Computed values

## the aqueous cleavage of the Ga-N bond of GaCl2(H2O)-NH2 (a cluster model of GaN) by HF, 3 further explicit waters, etchant at 1 mol/L, a path on which the metal first binds the new group
PBE0-D3(BJ)/SMD//B3LYP-D4 results
remark: this method missed its lab check; includes the metal's uptake of water; the metal may hold too few waters
G(reactant complex) − G(separated reactants) at 25 °C: 9.2 kJ/mol
free energy of TS1 (Ga–F formation with H transfer) relative to the isolated reactants at 25 °C: 36.3 kJ/mol
Gibbs free energy of the intermediate (bond intact, new non-water ligand on the metal) relative to the separated reactants at 25 °C: -0.6 kJ/mol
Gibbs free energy of TS2 (Ga–N bond cleavage with H transfer) relative to the separated reactants at 25 °C: 48.8 kJ/mol
Gibbs free energy change from the separated reactants to the product complex at 25 °C: -10.0 kJ/mol

## porous low-k organosilicate glass (SiCOH) with two methyl groups per three Si atoms (simulated as Si27C18O45H54), one CO molecule, at one cell's lowest site, centred 2.81 Å from the nearest atom of the undisturbed glass, closest contact C to H 2.84 Å
PBE0-D3(BJ) on r2SCAN+rVV10 geometries results
remark: not checked against measurements; the glass is a bond-switching model
binding energy of the dissolved species in the host (free gas as zero, negative if bound): -0.25 eV